Simulation summary

BeWN2 (space group P63mc) by HSE06 → theoretical energy gap 1.88 eV
β-potassium tetrahydridoborate by HSE06 → theoretical energy gap 7.36 eV
YBe3Al2 (space group Cmmm) by r2SCAN → theoretical energy gap 0.00 eV
TlLu2CuTe4 (space group R3m) by HSE06 → theoretical energy gap 0.81 eV
TlGe2I5 (space group I4/mcm) by r2SCAN+rVV10 → theoretical energy gap 1.13 eV
wurtzite zinc monoxide (space group P63mc) by DD-r2SCANH with spin-orbit coupling → theoretical energy gap 3.35 eV; vs measured: band gap = 3.44 eV
Ba2NiRhBr (space group P-6m2) by r2SCAN+rVV10 → theoretical energy gap 0.00 eV
Pb4MgIn2O8 (space group P-1) by r2SCAN → theoretical energy gap 2.18 eV
TlBaLaBr6 (space group P-6) by HSE06 → theoretical energy gap 4.61 eV
Sr3Zn3As4 (space group I-43d) by HSE06 → theoretical energy gap 1.08 eV
BaTiSi3O9 (space group P-6c2) by GW (G0W0@r2SCAN) → theoretical energy gap 6.16 eV
Bi7Ta3O18 (space group C2/m) by HSE06 → theoretical energy gap 3.55 eV